Simulation summary

r2SCAN+rVV10 predicts that AlSiTe (R-3m) has a theoretical smallest direct gap of 1.565 eV.
r²SCAN gives a neutral Cu-on-Ga antisite (site 1 of 2) in CuGa5Te8 (P-42m) (28-atom cell) a mean outward shift of the defect site's first shell of neighbours of -0.070 Å and a largest shift of a host atom of 0.082 Å.
PET-OMat-S (machine-learned potential) predicts that FeCo<sub>4</sub>Ni (P3m1) has an elastic constant C44 of 71.86 GPa, a Poisson's ratio (Hill average) of 0.253, a longitudinal speed of sound in a polycrystal of 5.292 km/s, a transverse speed of sound in a polycrystal of 3.044 km/s and an elastic Debye temperature of 455.6 K.
PBEsol predicts that the (0001) facet of Ni<sub>3</sub>Cu<sub>2</sub>Al (P-3m1) (thickness t = 6.2 Å) has a surface energy of 2.19 J/m2.
HSE06+D3(BJ) predicts that Fe<sub>3</sub>GeTe<sub>2</sub> (P6<sub>3</sub>/mmc) has a theoretical band gap of 0.00 eV.
MS0 gives P substituting for Sn in Cu2ZnSnS4 (I-42m) (1 in 4) a theoretical gap between filled and empty levels of 0.000 eV.
r2SCAN+SOC predicts that the (11-20) facet of RaCd<sub>2</sub>P<sub>2</sub> (P-3m1) (thickness t = 6.6 Å) has an ionization potential of 3.84 eV.
HSE06 gives the (001) facet of SrAuP (P2<sub>1</sub>3) (thickness t = 13.1 Å) an ionization potential of 3.99 eV.
HSE06 predicts that the (010) surface of AgGeSiP3 (Cm) (7.5 Å film) has an ionization potential of 5.68 eV.
SOGGA gives Ca<sub>5</sub>Ag<sub>4</sub>Zn (P4/mmm) a theoretical band gap of 0.00 eV.
r²SCAN gives Mg<sub>Ti</sub> in ilmenite-type ZnTiO<sub>3</sub> (R-3) (substituted fraction x = 1/8) a theoretical widest gap near the Fermi level of 3.296 eV and a theoretical gap between filled and empty levels of 0.000 eV. Experimentally, undoped ZnTiO3 (R-3) has a band gap of 3.1 eV.
PBEsol predicts that the (100) facet of LaRhAsO (P4/nmm) (thickness t = 4.1 Å) has a work function of 4.35 eV.
PBEsol predicts that the (010) facet of Mn<sub>2</sub>TiS<sub>4</sub> (C2/m) (thickness t = 6.6 Å) has a mean distance to the nearest neighbour of 2.258 Å, a distance between the film's outermost nuclei of 6.478 Å and a shortest distance between two atoms of 2.220 Å.
r²SCAN predicts that the (11-20) facet of Ru<sub>5</sub>Pt (P-6m2) (thickness t = 8.1 Å) has a theoretical band gap of 0.00 eV.
HSE06 predicts that ordered In<sub>0.8</sub>Ga<sub>0.2</sub>Te<sub>0.8</sub>Se<sub>0.2</sub> (Imm2) has a density of states within about 0.4 eV of the Fermi level of 0.382 states/eV per atom.
r²SCAN predicts that Ti substituting for V in Ta2VRu5 (Pbam) (1 in 4) has a lattice constant a of 5.353 Å, a lattice constant b of 10.35 Å, a lattice constant c of 4.232 Å, a mean distance from the doped site to its 8 nearest neighbours of 2.598 Å and a change in volume per atom of 0.362 %.
r2SCAN+D3(BJ) gives Ga substituting for Nb in AlB2-type NbB2 (P6/mmm) (4.17% Ga) a density of states within about 0.4 eV of the Fermi level of 0.320 states/eV per atom.
r²SCAN predicts that neutral Si<sub>Co</sub> in Sr<sub>2</sub>RuCoSi<sub>2</sub> (P-4m2) (24-atom simulation cell) has a density of states within about 0.4 eV of the Fermi level of 0.608 states/eV per atom.
r²SCAN gives γ-Ni<sub>31</sub>Si<sub>12</sub> a density of states within about 0.4 eV of the Fermi level of 0.662 states/eV per atom.
HSE06 predicts that the (110) surface of Ta2NbRu (Fm-3m) (11.3 Å film) has a work function of 4.54 eV.
r2SCAN+rVV10 gives Pb3SnO (Pm-3m) a theoretical band gap of 0.00 eV.
LDA gives Zn<sub>2</sub>HgS<sub>3</sub> (P1) (remark: doubtful: it includes the strain energy of another functional's geometry) an energy of mixing from HgS and ZnS in the P3221 structure of 41.17 meV/atom.
r²SCAN gives neutral O<sub>i</sub> in WMo<sub>14</sub>Al (P4/mmm) (32-atom simulation cell) a largest shift of a host atom of 0.345 Å.
PET-OMat-S (machine-learned potential) gives ordered Sn<sub>0.25</sub>Ge<sub>0.5</sub>Si<sub>0.25</sub>S<sub>2</sub> (P2) a volume of 26.2 Å³/atom.
r2SCAN+rVV10 gives the (110) facet of RuNi<sub>3</sub>Al<sub>4</sub> (P4/mmm) (thickness t = 8.3 Å) a work function of 4.90 eV.
WC gives neutral V<sub>La</sub> (site 2 of 2) in La<sub>6</sub>CuSe<sub>5</sub> (C2/m) (36-atom simulation cell) a density of states within about 0.4 eV of the Fermi level of 0.657 states/eV per atom.
r²SCAN gives the (010) surface of In5N2As2Sb (Cm) (4.0 Å film) a surface energy of 0.39 J/m2.
PBEsol+DMFT gives Ni3Cu (C2/m) a theoretical band gap of 0.00 eV.
LDA predicts that the (001) facet of Na<sub>3</sub>ScF<sub>6</sub> (P2<sub>1</sub>/c) (thickness t = 12.2 Å) has an electron affinity of 1.18 eV.
r2SCAN+D3(BJ) gives Sb<sub>Nb</sub> in Zr<sub>3</sub>NbTe<sub>8</sub> (R-3m) (substituted fraction x = 1/4) a density of states within about 0.4 eV of the Fermi level of 0.396 states/eV per atom.
HSE06 gives the (010) facet of BaZnIn (C2/m) (thickness t = 5.0 Å) (remark: doubtful: it includes the strain energy of another functional's geometry) a surface energy of 0.53 J/m2.
PBEsol predicts that Br<sub>Cl</sub> (1-fold site) in H<sub>4</sub>Pb<sub>2</sub>CuO<sub>4</sub>Cl<sub>2</sub> (P4mm) (substituted fraction x = 1/4) has a net spin moment of the cell of 1.999 μB and a largest spin moment on one atom of 0.601 μB.